Q: What does vdW-DF3-opt1 give for Ta3Tl [P4/mmm]?
A: The electronic density of states near the Fermi level (within about 0.2 eV) is 0.522 states/eV per atom and the average Fermi velocity is 3.705 10⁵ m/s.

Task: estimate the optB88-vdW result for Zr4S2Se5Te [P3m1] (on the lattice of Sn4S2Se5Te).
Answer: electronic density of states near the Fermi level (within about 0.4 eV) 0.250 states/eV per atom

Q: What does HISS give for AuRh [I41/amd, no. 141] (remark: without LO-TO splitting)?
A: The highest Γ-point phonon frequency is 192 cm-1.

Task: estimate the r2SCAN result for N2Sr [C2/c, no. 15].
Answer: atomic volume 15.3 A^3/atom

Task: estimate the optB88-vdW result for Ga2O7Si2 [C2/m, no. 12].
Answer: calculated band gap 3.26 eV

Q: What does r2SCAN give for Ge2S2SeSn [P3m1, no. 156] (remark: doubtful: it relaxed to a cell whose proportions differ from the given one's by over 8%)?
A: The ε_s is 34.0.

Q: What does PBEsol give for NiPb2Pt [P-3m1, no. 164]?
A: The lowest ω_opt(Γ) (< 0 if imaginary) is 98.62 cm-1.

Task: estimate the HSE06 result for I6K2RbY [R3, no. 146].
Answer: calculated band gap 4.73 eV